Simulation summary

Crystal	Space group	Case	Theory	Remark	Result
the aqueous conversion of [Cr(C6H4O2)(OH)(H2O)3] (octahedral, quartet, ligand bound by 2 phenolic O) to [Cr(C6H5O2)(OH)2(H2O)3] (octahedral, quartet, ligand bound by 1 phenolic O, protonated at phenolic O)	-	balanced by liquid water; ligand, in any protonation state: catecholate	LC-ωPBE-D3(BJ)/SMD//B3LYP-D4 with no outer waters	not checked against measurements	ΔG⦵ at 25 °C 29.8 kJ/mol
Hf (hafnium metal)	P63/mmc	Ni solute atom at an Hf lattice site near the I2 SF on (0001)	RPBE on r²SCAN geometries	not checked against measurements; the reference site may not be converged; a lower structure may be missing	segregation energy at the site closest to the fault plane (negative = bound) -0.106 eV; E_seg at the most stable site near the fault, negative for binding -0.153 eV
the transition state of the gas-phase protolysis TaH3Cp2 + HCOOH → TaH2(HCOO)Cp2 + H2	-	singlet path	ωB97X-D3(BJ)	-	d(Ta–H) of the breaking bond 1.91 Å; breaking-bond Ta-H MBO 0.41; d(H–O) of the breaking bond 1.49 Å; breaking-bond H-O MBO 0.23; r(Ta–O) for the bond being formed 2.54 Å; Mayer bond order of the developing tantalum–oxygen bond 0.36
layered hexagonal Zn0.67Mg0.33O (layers constrained to be planar) doped with 4.17% Li on the cation sublattice and charge-compensated by 2.08% vacancies on the O sublattice	-	stress-free, one quasi-random Zn30Mg16Li2O47 cell	r²SCAN+rVV10	-	average volume per cation 22.17 Å^3; ratio of the c to the a lattice parameter 1.250
reaction 18/7 Mo5Si3(s) + MoH2Cp2(g) → 27/7 MoSi2(s) + 10 MoC(s) + 6 H2(g)	-	-	optB88-vdW//rev-vdW-DF2	this method missed its lab check, putting depositions too far uphill	electronic reaction energy ΔE_r -3.09 eV; ΔG at 200 °C with each gas at 1 bar -6.59 eV; ΔG at 300 °C with each gas at 1 bar -7.04 eV; ΔG at 400 °C with each gas at 1 bar -7.51 eV
amorphous In-Ga-Zn oxide (In:Ga:Zn = 1:2:1)	-	O atom (bonded to 3 Ga at 1.85 to 1.93 Å), defect-free, quenched sample 5	LAK on r²SCAN geometries	such values missed their lab check; a learned potential made the glass	C_Q(¹⁷O) 4.24 MHz
ZrO2 in the monoclinic P21/c phase, anion-doped with Se on 3.12% of anion sites	-	stress-free, Zr32O62Se2 cell	HSE06	-	direction-averaged clamped-strain static permittivity 21.4; smallest principal component of the clamped static dielectric tensor 17.7; ε_2^S (static, ε_1^S ≤ ε_2^S ≤ ε_3^S, principal values) 21.7; largest eigenvalue of the static dielectric tensor at fixed strain 24.8
P_Ge–H complex near the Ge(001)/GeO2 interface	-	3.6 Å into the Ge from interface 1	HSE06	one site in one model; the passivant doesn't stay bonded at the defect; not checked against measurements	hydrogen binding energy (positive when bound, relative to the free atom) for a charge-conserving reaction at q = -1 1.34 eV
TiN	Fm-3m	Cd migration by the vacancy mechanism, on Ti's site, paired with a vacancy of Ti	PBEsol on r²SCAN geometries	not checked against measurements	solute–vacancy binding enthalpy at 0 K (positive when the pair is bound) 0.03 eV
isolated Na adatom on single-layer MoSe2	-	-	transition-state theory on HSE06//r²SCAN+rVV10 with r²SCAN+rVV10's prefactor	the same calculation in r2SCAN+rVV10 missed its lab check on barriers; only a scale, as the barrier is under 3 kT	jump rate per path along the easiest diffusion direction at 250 °C 1.9e+11 s⁻¹; jump rate per path along the easiest diffusion direction at 400 °C 3.4e+11 s⁻¹
3C-carborundum	-	Y dopant on a C site, charge +3, Y relaxed off the site	HSE06 (partly with r²SCAN force constants) + T-matrix	not checked against measurements; the defect's scattering is probably a little low; a charged defect's resonance can depend on the cell's size; from a small supercell, whose images affect the defect strongly	lowest resonant phonon-scattering frequency, sharp or broad, from the scattering phase shifts 2.4 THz
InF3 (01-12)	-	reaction In* + F* + H2O(g) → In(OH)* + HF(g) at a top In atom (originally bonded to 6 F), 1.17 nm² cell	r²SCAN+rVV10	not checked against measurements	energy of reaction for ligand uptake 0.10 eV
bimolecular gas-phase exchange SnH3Cl + AlH3 → SnH4 + AlH2Cl	-	-	CCSD(T)//ωB97X-D3(BJ)	not checked against measurements	enthalpy change of the reaction at 298 K -80.0 kJ/mol
Mo (molybdenum)	Im-3m	C_i–Cl_Mo defect pair, 108-site supercell, 3.83 Å apart, sharing no host neighbours, C beside 6 Mo	r2SCAN	-	excess relaxation volume of the pair over the two separated defects combined 0.1 Å^3; maximum displacement d_max of the host atoms 0.39 Å; net Bader charge of carbon -1.50 e; minimum C-Mo distance 1.94 Å; net Bader charge of chlorine -0.79 e; minimum Cl-Mo distance 2.50 Å
H_i in a-In-Ge-O (In:Ge = 5:1)	-	155-atom sample no. 5, Fermi level at the conduction band minimum, against ½H2	HSE06	a learned potential made the glass; not checked against measurements	defect formation energy at the lowest-energy site, q = +1 -1.46 eV; formation energy at the most stable site in charge state -1 (hydride only at charge -1) 0.92 eV
amorphous In-Zn oxide (In:Zn = 2:1)	-	In atom (bonded to 5 O; 3.30 Å from the defect) at an O vacancy holding two H (charge +2; as one H on metal and a hydroxyl; the missing O was bonded to 1 In and 2 Zn; nearest metals Zn at 1.7 Å, In at 2.1 Å, Zn at 2.5 Å, In at 3.4 Å and In at 3.5 Å)	r2SCAN	such values missed their lab check, which had only other elements; a learned potential made the glass	nuclear quadrupole interaction constant C_Q(¹¹⁵In) 181 MHz; quadrupolar asymmetry 0.77
Mn/W(211) (single adatom)	-	-	transition-state theory on PBEsol	the same calculation in r2SCAN+rVV10 missed its lab check on barriers; the search for paths was incomplete; a saddle lies slightly off the traced path	jump rate per path along the easiest diffusion direction at 25 °C 42000 s⁻¹; jump rate per path along the easiest diffusion direction at 100 °C 1.7e+06 s⁻¹; jump rate per path along the easiest diffusion direction at 250 °C 1.1e+08 s⁻¹; jump rate per path along the easiest diffusion direction at 400 °C 1.1e+09 s⁻¹
gaseous SnF4(SMe2)	-	name: (dimethyl sulfide)tetrafluorotin	binary-encounter-Bethe (BEB) theory on G0W0 levels//ωB97X-D3(BJ)	not checked against measurements	energy of the electron-impact ionisation cross-section maximum 90 eV
SiO2(101) (α-cristobalite) with 4.9 F nm⁻²	-	ligand transfer F* + Htfac → tfac* + HF (tfac = trifluoroacetylacetonate), which hands tfac to a top Si atom (originally bonded to 3 O and 1 F), 1.63 nm² cell	transition-state theory on ωB97M-V//r²SCAN+rVV10	r2SCAN+rVV10 missed its lab check on barriers; the products lie above the transition state	log10 r (r in s⁻¹ per free site) from the gas phase at 1 Torr, 150 °C -8.7; log10 r (r in s⁻¹ per free site) from the gas phase at 1 Torr, 250 °C -7.1; log10 r (r in s⁻¹ per free site) from the gas phase at 1 Torr, 350 °C -6.1; common logarithm of the elementary-step rate constant in s⁻¹ at 150 °C, referenced to the adsorbed state -2.5; common logarithm of the elementary-step rate constant in s⁻¹ at 250 °C, referenced to the adsorbed state 0.2; common logarithm of the elementary-step rate constant in s⁻¹ at 350 °C, referenced to the adsorbed state 2.0
gaseous PCl2(OiPr)	-	name: dichloro(isopropoxy)phosphine	G0W0@ωB97X-D3(BJ)//ωB97X-D3(BJ)	-	binding energy of occupied level 13, counted from the highest, with levels of like energy grouped 16.2 eV; binding energy of occupied level 14, counted from the highest, with levels of like energy grouped 17.0 eV; binding energy of occupied level 15, counted from the highest, with levels of like energy grouped 19.2 eV
the reaction H2O* + F* → HF* + OH* on Ir(211) precovered with 12.8 F per nm²	-	1.09 nm² cell	RPBE//rev-vdW-DF2	the layer rearranges into a higher form than its reference, and a lower one may exist; an adsorbed state may be short-lived; the top lies below the separated reactants or products	activation energy of the reverse reaction from the separately adsorbed products -0.40 eV
monoclinic hafnium dioxide	P21/c	complex of a Zr dopant on a Hf site and a La dopant on a Hf site, charge +2, spin 3/2, about C1 symmetry, nucleus: O with 2 Hf at 2.05 to 2.11 Å, 1 O at 2.10 Å and 1 La at 2.34 Å, 6.03 Å from the atom with the most spin	HSE06	-	p-projected spin magnetization within the atom's PAW sphere 0.425 electrons
H interstitial near the amorphous SiO2/monolayer MoS2 interface	-	5.1 Å into the amorphous SiO2 from interface 2, bonded to 1 O at charge +1, bonded to 1 Si at charge -1	HSE06+D3(BJ)	one site in one model; shallow levels aren't counted; its depth differs with its charge	energetically favored charge state with E_F at the top of the valence band of monolayer MoS2 1 e; most stable charge state for E_F at the CBM of single-layer MoS2 -1 e
Ba-doped polar orthorhombic HfO2 (Pca2₁) with Ba on 6.25% of cation sites and charge-compensating vacancies on 3.12% of O sites	-	(111) film at -2% biaxial strain, one quasi-random Hf30Ba2O62 cell	r²SCAN+rVV10	-	ρ 10.426 g/cm^3; effective polar phonon wavenumber 308 1/cm
first transition state in the aqueous cleavage of the Si-N bond of Si(CH3)(OH)2-NHSiH3 (a cluster model of SiCN) by HF with HCl	-	3 further explicit waters, etchant at 1 mol/L, its parts already together, associative path; at this point: Si-F forms and H transfer	ωB97M-V/SMD//B3LYP-D4	-	Si-N Wiberg bond order (bond to the leaving group) 0.47; q_IAO(central Si) 1.78 e; IAO atomic charge on the departing N atom -0.94 e; Wiberg bond index (WBI) for the incipient Si–F bond 0.18
clean Al(110) surface after addition of 2.2 O/nm²	-	recoil ejection of AlO from the surface, kick along the outward normal to the group AlO as a whole with ligands that it shared with its neighbours, which has 6 Al-Al, 1 Al-O and 2 O-Al bonds to the surface and whose Al lies 1.29 Å below the highest atom, 0.90 nm² cell at 0 K, one trajectory after a recoil of 8.59 eV, the departing fragment being the kicked atoms with any ligands that hung on them, less any that have broken away	r²SCAN molecular dynamics	-	Δz of the departing fragment at 108.7 fs 3.51 Å; Δz of the departing fragment at 147.5 fs 5.79 Å; Δz of the departing fragment at 150.5 fs 5.84 Å; Δz of the departing fragment at 153.5 fs 5.89 Å; Δz of the departing fragment at 156.5 fs 5.94 Å
the aqueous equilibrium [Ni(C10H13N2O8)]⁻ + H2O ⇌ [Ni(C10H12N2O8)(H2O)]²⁻ + H⁺	-	ligand, in any protonation state: ethylenediaminetetraacetate	PBE0-D3(BJ)/SMD//B3LYP-D4 with no outer waters and a literature proton hydration energy	the same calculation in ωB97M-V/SMD missed its lab check; the method's mean absolute error on like measurements is 4.1 log units; a species may have a lower form	−log K_a at 25 °C 5.6
Ga on Hf's site near the interface of amorphous HfO2 on amorphous InGaZn4O7	-	0.4 Å into the amorphous HfO2 from interface 2, at a site bonded to 7 O	HSE06	one site in one model	M_tot (spin) for charge state 0 1 Bohr magnetons; length of the shortest bond formed by the Ga atom, with O, charge state 0 1.875 Å; intrinsic atomic orbital (IAO) partial charge of Ga in charge state 0 1.00 e; maximum on-site spin moment from Hirshfeld partitioning, on O, charge state 0 0.77 Bohr magnetons
BN (boron nitride)	F-43m	B primary knock-on atom (PKA), bonded to 4 N, 184-atom cell at 0 K, kicked about 3° off [110], 38° from pointing at a bonded neighbour, on a line that passes 0.1 Å from the B atom 2.5 Å ahead, one trajectory after a recoil of 27.1 eV	r²SCAN molecular dynamics	-	E_kin of the PKA at 23.72 fs 1.08 eV; E_kin of the PKA at 35.09 fs 0.32 eV; E_kin of the PKA at 52.34 fs 0.03 eV; E_kin of the PKA at 77.36 fs 0.05 eV; E_kin of the PKA at 114.63 fs 0.10 eV
wurtzite ZnO	P63mc	Pb on Zn's site, in its lowest form at each charge	HSE06	not checked against measurements	algebraically smallest eigenvalue of P_ij, the elastic dipole tensor, in the 0 charge state (positive if the crystal expands) 12.3 eV; intermediate eigenvalue of the elastic dipole tensor in charge state 0 (positive for lattice expansion) 12.3 eV; maximum eigenvalue of the elastic dipole tensor P_ij for q = 0 (positive = expansive) 13.1 eV
InP (indium(III) phosphide)	P63mc	wurtzite structure, in shear on (0001) along [1-100], other stresses relaxed	r2SCAN	-	relative volume change at 1.4% shear strain 0.0 %; relative volume change at 3.5% shear strain 0.0 %; relative volume change at 7% shear strain -0.1 %; relative volume change at 10.5% shear strain -0.3 %; relative volume change at 14% shear strain -0.6 %; relative volume change at 17.5% shear strain -1.0 %
periclase (magnesia)	-	vanadium dopant on a Mg site, in its lowest form at each charge	r2SCAN	not checked against measurements	relaxation volume at charge +2, Fermi level at the top of the valence band 2.1 Å^3; relaxation volume ΔV_rel of the +2 charge state, Fermi energy at the conduction band edge 21.7 Å^3